DFT results

SrCaNi2Ag2Si4 (C222) by DFT-r2SCAN => cell volume per atom 17.6 Å^3/atom
Al2BPAs2 (P3m1, #156), (0001) plane strained biaxially by +1% by DFT-PBEsol => cell volume per atom 19.3 Å^3/atom
YLuNb2O8 (C2, #5) by SCAN+rVV10 => cell volume per atom 11.9 Å^3/atom
AgNi2Cu3 (P6/mmm) by HSE12s => cell volume per atom 13.3 Å^3/atom
MgGa2GeN4 (I-42m, #121) by BEEF-vdW => cell volume per atom 12.0 Å^3/atom
Pb7C3 (Imm2) by DFT-r2SCAN => cell volume per atom 26.2 Å^3/atom
NaLiCdO2 (C2/m) by DFT-PBEsol => cell volume per atom 12.9 Å^3/atom
NbMoSi4 (C2/m, #12), P = 6 GPa by r2SCAN+D3(BJ) => cell volume per atom 13.4 Å^3/atom